## wurtzite gallium nitride [P6_3mc, no. 186], Li–Cd complex (Li_i–Cd_Ga), charge +1, spin 1/2, about Cs symmetry, nucleus: Ga with 4 N at 1.92 to 2.00 Å and 1 Li at 2.41 Å, 5.25 Å from the atom with the most spin, mean of 2 alike
PBEsol on HSE06 geometries results
⁶⁹Ga quadrupole coupling constant: 16.2 MHz
Voronoi atomic spin population ρ: 0.002 electrons